TbTc2 [P6_3/mmc], (10-10) face, Tb2Tc termination above 2 Tc / r2SCAN / work function Φ 3.09 eV
SrV3O7 [Pmmn], (001) surface, ending in Sr over 2 O, O and 2 V, from the bulk band edges / r²SCAN+U / conduction band minimum below the vacuum level 1.02 eV
2H-MoS2 [P63/mmc], vacancy of Mo next to interstitial H / HSE06 (remark: shallow levels aren't counted) / highest stable charge state q_max 0 e
Ca4SiN4 [P2_1/c], (10-1) face, Ca termination above Ca and 2 N, from the bulk band edges / r2SCAN / conduction band minimum below the vacuum level 0.84 eV
Y2AlCrO6 [P21/c], (010) surface, ending in 2 O over Y / r²SCAN+U / Δz of surface O (positive away from the slab center) -0.21 Å
BaIrO2 [Cmcm], (001) face, a half layer of Ir termination above BaO2 / r2SCAN / surface energy per unit area 1.19 J/m²
B20 PdAl, (111) face, a half layer of Al termination above Pd and, on the other side, a half layer of Al termination above 3 Pd / r2SCAN / averaged surface energy E_surf 1.83 J/m² / mean direction-averaged surface stress (tensile positive) 1.0 N/m
polar orthorhombic HfO2 [Pca2_1], complex formed by F incorporated on the O sublattice and Al incorporated on the Hf sublattice / HSE06 / metastable transition level ε(0/-) measured from the VBM 5.74 eV / metastable transition level ε(0/-) measured down from the CBM 0.35 eV / metastable transition level ε(-/2-) measured from the VBM 5.42 eV / metastable transition level ε(-/2-) measured down from the CBM 0.67 eV